DFT results

Ca4Y7PbO16 (C2, No. 5), intermediate pair configuration by GGA-PBEsol -> interaction energy of the pair (negative for attraction) -0.561 eV
Mg19Sn2In3 (P1, No. 1), far configuration by r²SCAN+D3(BJ) (remark: doubtful) -> interaction energy of the pair (negative for attraction) -0.103 eV